Q: What does r²SCAN give for FeZr3Sc3Sb2 (space group P-62m)?
A: The reflectance at 450 nm is 43 %, the reflectance at 550 nm is 43 %, the reflectance at 633 nm is 51 % and the reflectance at 650 nm is 51 %.